DFT results

intermediate in the aqueous cleavage of the Si-O bond of Si(OH)3-OSi(OH)3 (a cluster model of SiO2) by acid hydrolysis with H3O⁺, no further explicit waters, etchant at 1 mol/L, associative path; at this point: adduct; B3LYP-D4/C-PCM; Si-O distance (bond to the leaving group) 1.925 Å
third transition state in the aqueous cleavage of the Si-O bond of SiF-O at a corner of the cage Si4O6, whose other corners bear H (a cluster model of SiO2) by HF2⁻, 3 further explicit waters, etchant at 1 mol/L, associative path; at this point: Si-O breaks and H transfer; B3LYP-D4/C-PCM; Si-O distance (bond to the leaving group) 1.963 Å; magnitude of the imaginary frequency 557 cm-1